Task: estimate the r2SCAN+rVV10 result for the reaction C6H13S* + H* → HexSH at a full inhibitor layer of hexanethiol (bound by HexSH + OH* → C6H13S* + H2O; 4.5 per nm²) on amorphous Al2O3 with 7.2 OH/nm² (surface cell area 1.11 nm²) (remark: one patch of a glass that a learned potential made; the slab has a lower form).
Answer: H–S separation at the saddle point for the bond that forms 1.65 Å, dTS(O–H) of the bond cleaved in the reaction 1.33 Å, dTS(S–Al) of the bond cleaved in the reaction 2.32 Å, minimum possible magnitude of the transition state's imaginary frequency 1118 cm^-1 and zero-point energy (ZPE) correction to the activation barrier -0.13 eV

Q: What does r2SCAN+rVV10 give for the reaction C4H9S* + H2O → BuSH + OH* at a full inhibitor layer of butanethiol (bound by BuSH → C4H9S* + ½ H2; 5.9 per nm²) on Mo(110) (clean surface) (surface cell area 1.54 nm²)?
A: The H–S separation at the saddle point for the bond that forms is 1.56 Å, the dTS(O–H) of the bond cleaved in the reaction is 1.23 Å, the S-Mo interatomic distance at the TS geometry (min. of 4 bonds broken in the reaction) is 2.45 Å, the longest sulfur–molybdenum distance in the transition state among the 4 such bonds broken in the reaction is 3.67 Å, the minimum possible magnitude of the transition state's imaginary frequency is 756 cm^-1 and the zero-point correction to the TS energy referenced to the separated reactants is -0.04 eV.

Task: estimate the r2SCAN+rVV10 result for the reaction C4H9S* + NH3 → BuSH + NH2* at a full inhibitor layer of butanethiol (bound by BuSH → C4H9S* + ½ H2; 5.7 per nm²) on Ru(0001) (clean surface) (surface cell area 1.57 nm²).
Answer: H–S separation at the saddle point for the bond that forms 1.52 Å, dTS(N–H) of the bond cleaved in the reaction 1.45 Å, S-Ru interatomic distance at the TS geometry (min. of 3 bonds broken in the reaction) 2.32 Å, longest sulfur–ruthenium distance in the transition state among the 3 such bonds broken in the reaction 2.84 Å, minimum possible magnitude of the transition state's imaginary frequency 1082 cm^-1 and zero-point correction to the TS energy referenced to the separated reactants -0.06 eV

Task: estimate the r2SCAN+rVV10 result for the reaction EtSH → SEt* + H* (dissociative adsorption) on bare W(110) (1.13 nm² cell).
Answer: TS bond length of the H–S bond that is cleaved 1.43 Å and lower bound on the imaginary mode frequency at the first-order saddle point 100 cm^-1

Task: estimate the r2SCAN+rVV10 result for the reaction C2H5S* + H* → EtSH at a full inhibitor layer of ethanethiol (bound by EtSH + OH* → C2H5S* + H2O; 3.3 per nm²) on amorphous HfO2 with 6.7 OH/nm² (surface cell area 1.19 nm²) (remark: one patch of a glass that a learned potential made; the reference surface relaxed to a lower form).
Answer: H–S separation at the saddle point for the bond that forms 1.45 Å, dTS(O–H) of the bond cleaved in the reaction 1.61 Å, S-Hf interatomic distance at the TS geometry (shorter of two bonds broken in the reaction) 2.77 Å, sulfur–hafnium distance in the transition state for the longer of the two such bonds broken in the reaction 3.14 Å, minimum possible magnitude of the transition state's imaginary frequency 112 cm^-1 and zero-point energy (ZPE) correction to the activation barrier -0.10 eV

Task: estimate the r2SCAN+rVV10 result for the reaction C4H9S* → C4H8 + SH* at a full inhibitor layer of butanethiol (bound by BuSH → C4H9S* + H*; 0.7 per nm²) on dried non-crystalline SiO2 featuring exposed, strained Si sites and free OH groups at an areal density of 1.4 nm⁻² (surface cell area 1.45 nm²) (remark: one patch of a glass that a learned potential made; the slab has a lower form).
Answer: H–S separation at the saddle point for the bond that forms 2.43 Å, dTS(S–C) of the bond cleaved in the reaction 2.79 Å, dTS(C–H) of the bond cleaved in the reaction 1.25 Å, minimum possible magnitude of the transition state's imaginary frequency 873 cm^-1 and zero-point energy (ZPE) correction to the activation barrier -0.17 eV